{"compound": "GeWS₂Te₂", "space_group": "P3m1, trigonal", "method": "rev-vdW-DF2", "crystal density [g/cm^3]": 7.086, "avg. NN distance rNN [Å]": 2.673, "a [Å]": 3.424, "c-axis lattice parameter [Å]": 13.29, "⟨d⟩ from the Ge site to its 12 NNs [Å]": 3.156}
{"compound": "YGa₂Al₂N₅", "space_group": "Cm, monoclinic", "method": "GGA-PBE", "crystal density [g/cm^3]": 5.568, "avg. NN distance rNN [Å]": 2.038, "a [Å]": 10.09, "unit-cell edge length b [Å]": 3.038, "c-axis lattice parameter [Å]": 7.633, "lattice parameter β (conventional cell) [degrees]": 116.1}
{"compound": "GeZrO₄", "space_group": "P4/mmm, tetragonal", "method": "GGA-PBEsol", "crystal density [g/cm^3]": 6.238, "avg. NN distance rNN [Å]": 2.123, "a [Å]": 3.496, "c-axis lattice parameter [Å]": 4.962, "⟨d⟩ from the Ge site to its 8 NNs [Å]": 2.113}
{"compound": "double perovskite Cs₂NaBiBr₆", "method": "GGA-PBEsol", "crystal density [g/cm^3]": 4.413, "avg. NN distance rNN [Å]": 3.070, "a [Å]": 11.37, "⟨d⟩ from the Na site to its 6 NNs [Å]": 2.857}
{"compound": "Hf₂Si₂PI", "space_group": "P4mm, tetragonal", "method": "GGA-PBE", "crystal density [g/cm^3]": 7.886, "avg. NN distance rNN [Å]": 2.685, "a [Å]": 3.583, "c-axis lattice parameter [Å]": 9.368, "⟨d⟩ from the I site to its 5 NNs [Å]": 3.099}
{"compound": "SnSi2C3", "space_group": "I-4m2", "method": "GGA-PBEsol", "crystal density [g/cm^3]": 4.860, "avg. NN distance rNN [Å]": 1.947, "a [Å]": 3.230, "c-axis lattice parameter [Å]": 13.82, "⟨d⟩ from the Sn site to its 4 NNs [Å]": 2.129}
{"compound": "NbC", "space_group": "P6₃/mmc, hexagonal", "experimental value": "NbC (Fm-3m): density = 7.8 g/cm³ (298 K)", "method": "GGA-PBEsol", "crystal density [g/cm^3]": 7.937, "avg. NN distance rNN [Å]": 2.223, "a [Å]": 3.094, "c-axis lattice parameter [Å]": 5.297, "⟨d⟩ from the C site to its 6 NNs [Å]": 2.223}
{"compound": "ZrTiI₈", "space_group": "P2, monoclinic", "method": "PBE+D3(BJ)", "crystal density [g/cm^3]": 5.029, "avg. NN distance rNN [Å]": 2.718, "a [Å]": 6.899, "unit-cell edge length b [Å]": 8.242, "c-axis lattice parameter [Å]": 7.052, "lattice parameter β (conventional cell) [degrees]": 108.1}
{"compound": "MgHg₄S₅", "space_group": "R3m, rhombohedral", "method": "GGA-PBE", "crystal density [g/cm^3]": 6.256, "avg. NN distance rNN [Å]": 2.558, "a [Å]": 4.203, "c-axis lattice parameter [Å]": 51.36, "⟨d⟩ from the Hg site to its 4 NNs [Å]": 2.590}
{"compound": "MoSTe", "space_group": "P6₃mc, hexagonal", "method": "PBE+D3(BJ)", "crystal density [g/cm^3]": 6.981, "avg. NN distance rNN [Å]": 2.515, "a [Å]": 3.317, "c-axis lattice parameter [Å]": 12.76, "⟨d⟩ from the Mo site to its 6 NNs [Å]": 2.565}
{"compound": "Sr₂AlTaO₆", "space_group": "C2/m, monoclinic", "method": "GGA-PBEsol", "crystal density [g/cm^3]": 6.764, "avg. NN distance rNN [Å]": 2.081, "a [Å]": 9.526, "unit-cell edge length b [Å]": 5.500, "c-axis lattice parameter [Å]": 5.500, "lattice parameter β (conventional cell) [degrees]": 125.3}
{"compound": "Al₃Hf₂C₂N₃", "space_group": "Imm2, orthorhombic", "method": "r²SCAN", "crystal density [g/cm^3]": 8.150, "avg. NN distance rNN [Å]": 2.113, "a [Å]": 3.077, "unit-cell edge length b [Å]": 4.356, "c-axis lattice parameter [Å]": 15.33, "⟨d⟩ from the Al site to its 6 NNs [Å]": 2.142}
{"compound": "ZnPbS₂", "space_group": "R-3m, rhombohedral", "method": "GGA-PBEsol", "crystal density [g/cm^3]": 6.868, "avg. NN distance rNN [Å]": 2.654, "a [Å]": 3.823, "c-axis lattice parameter [Å]": 19.29, "⟨d⟩ from the Pb site to its 6 NNs [Å]": 2.916}
{"compound": "VTa₃P₄", "space_group": "Pmm2, orthorhombic", "method": "GGA-PBE", "crystal density [g/cm^3]": 9.697, "avg. NN distance rNN [Å]": 2.480, "a [Å]": 3.285, "unit-cell edge length b [Å]": 6.580, "c-axis lattice parameter [Å]": 5.685, "⟨d⟩ from the Ta site to its 6 NNs [Å]": 2.529}
{"compound": "GeWTe₈", "space_group": "P422, tetragonal", "method": "GGA-PBEsol", "crystal density [g/cm^3]": 6.875, "avg. NN distance rNN [Å]": 2.837, "a [Å]": 6.418, "c-axis lattice parameter [Å]": 7.489, "⟨d⟩ from the Ge site to its 8 NNs [Å]": 3.060}
{"compound": "Sc2O3", "space_group": "R3m", "experimental value": "Sc2O3 (body-centred cubic, Ia-3): density = 3.864 g/cm³", "method": "GGA-PBEsol", "crystal density [g/cm^3]": 3.796, "avg. NN distance rNN [Å]": 2.040, "a [Å]": 3.385, "c-axis lattice parameter [Å]": 18.23, "mean distance between the Sc site and its first-shell neighbors [Å]": 2.103}
{"compound": "Li₂PbSi", "space_group": "P6₃/mmc, hexagonal", "method": "GGA-PBEsol", "crystal density [g/cm^3]": 4.763, "avg. NN distance rNN [Å]": 2.796, "a [Å]": 4.841, "c-axis lattice parameter [Å]": 8.561, "⟨d⟩ from the Li site to its 11 NNs [Å]": 3.084}
{"compound": "NaBaHfBiO₆", "space_group": "F-43m, cubic", "system": "-1.5% [110] uniaxial strain", "method": "r²SCAN", "crystal density [g/cm^3]": 7.571, "avg. NN distance rNN [Å]": 2.212, "minimum first-shell coordination distance d_min of Hf [Å]": 2.047, "longest Hf bond length in the first coordination shell [Å]": 2.066, "average transverse strain [%]": 0.422}
{"compound": "SnGe₃S₄", "space_group": "C2/m, monoclinic", "method": "r²SCAN", "crystal density [g/cm^3]": 4.562, "avg. NN distance rNN [Å]": 2.594, "a [Å]": 12.87, "unit-cell edge length b [Å]": 3.885, "c-axis lattice parameter [Å]": 6.882, "lattice parameter β (conventional cell) [degrees]": 100.5}
{"compound": "WNb₃C₂N₂", "space_group": "Pm, monoclinic", "method": "r²SCAN", "crystal density [g/cm^3]": 9.775, "avg. NN distance rNN [Å]": 2.199, "a [Å]": 5.142, "unit-cell edge length b [Å]": 2.970, "c-axis lattice parameter [Å]": 5.724, "lattice parameter β (conventional cell) [degrees]": 90.07}
{"compound": "BaCoPtAs₂", "space_group": "I-4m2, tetragonal", "method": "GGA-PBEsol", "remark": "not the ground state", "crystal density [g/cm^3]": 8.747, "avg. NN distance rNN [Å]": 2.619, "a [Å]": 4.050, "c-axis lattice parameter [Å]": 12.53, "⟨d⟩ from the Pt site to its 4 NNs [Å]": 2.430}
{"compound": "GeO₂", "space_group": "P6₄22, hexagonal", "experimental value": "GeO2 (phase not stated): density = 4.228 g/cm³ (298 K)", "method": "GGA-PBEsol", "crystal density [g/cm^3]": 3.526, "a [Å]": 5.381}
{"compound": "In2Ga2P3Sb", "space_group": "Amm2", "method": "GGA-PBE", "crystal density [g/cm^3]": 4.690, "avg. NN distance rNN [Å]": 2.495, "a [Å]": 4.179, "unit-cell edge length b [Å]": 8.309, "c-axis lattice parameter [Å]": 11.90, "⟨d⟩ from the P site to its 4 NNs [Å]": 2.527}
{"compound": "Pb₂ZrNbO₆", "space_group": "P4mm, tetragonal", "method": "r²SCAN", "crystal density [g/cm^3]": 8.109, "avg. NN distance rNN [Å]": 2.089, "a [Å]": 5.803, "c-axis lattice parameter [Å]": 4.223, "closest interatomic contact involving lead [Å]": 2.546}